Simulation summary

| Formula | Space group | Functional | Atomic volume [Å3/atom] |
|---|---|---|---|
| AuAsTe2 | P2 | r2SCAN+rVV10 | 30 |